According to DFT (PBEsol), InAl2Ga2N3As2 (space group Cm) has a ΔHf of -0.4 eV per atom.
According to DFT (PBEsol), Re₆IrCo intermetallic (space group No. 123) (fixed Mn₆IrCo cell) has a calculated band-gap energy of 0.0 eV.
According to r2SCAN+rVV10, CSe₂ (space group No. 60) has a calculated Eg^dir of 2.570 eV.
According to r2SCAN meta-GGA, ordered Cd₀.₃₇₅Hg₀.₁₂₅Zn₀.₅Se (space group No. 160) (under an applied pressure of 6 GPa) has an effective mass of electrons of 0.10 m_e.
At the DFT (PBEsol) level, BaTiAs₂O₈ (space group No. 147) shows a median energy of optical transitions of 7.607 eV.
According to DFT (PBEsol), ordered Mg₀.₅Zn₁.₅MnSSe₂ (space group No. 8) has a harmonic mean of the directional hole effective masses of 0.331 m_e and a largest local spin magnetic moment μ_spin of 4.221 μB.
According to PET-OMat-S (machine-learned potential), ZnAlAsSe (space group R3m) (remark: without LO-TO splitting) has an ω_max(Γ) of 353 cm^-1.
According to SG4, In₃Al₃As₂Sb₄ (space group No. 156) (remark: without LO-TO splitting) has an ω_max(Γ) of 348 cm^-1.
According to r2SCAN+D3(BJ), GeF₄ (space group No. 15) (+3% (010) biaxial strain, out-of-plane dimension fixed) has an effective mass of electrons of 0.73 m_e.
At the r2SCAN meta-GGA level, RbCoSe2 (space group C2/c) shows a net magnetization of 0.0 μ_B/atom.
At the r2SCAN+SOC level, ordered Cs₀.₅Rb₀.₅CuF₃ (space group No. 97) (under an applied pressure of 6 GPa) shows a volume of 13 Å³ per atom.
According to r2SCAN meta-GGA, In₄Sb₃Se (space group No. 25) (fixed Sc₄Sb₃Se cell) has a N(E) within ~0.2 eV of EF of 0.353 states/eV per atom.
At the PET-OMat-S (machine-learned potential) level, Fe₆InSi (iron indium silicide) (space group No. 166) shows a ΔHf of 0.0 eV per atom.
At the BEEF-vdW level, Ti₆NiBi₂ intermetallic (space group No. 189) shows a N(E) within ~0.2 eV of EF of 0.995 states/eV per atom.
According to DFT (PBEsol), ordered MgS₀.₅Se₀.₂₅Te₀.₂₅ (space group No. 123) has an onset energy of strong light absorption (abs. coeff. 10/μm) of 3.516 eV, a reflectance at 589 nm of 23.85 %, a refractive index at 589 nm of 2.909, an optical constant k at λ = 589 nm of 0.011, a refractive index at 193 nm of 2.313 and an optical constant k at λ = 193 nm of 2.225.
According to HISS, TaAs (tantalum arsenide) (space group No. 109) (-1% axial strain in the [100] direction) has a strain energy of 1.415 meV per atom and an applied uniaxial stress (σ > 0 for tension) of -2.650 GPa.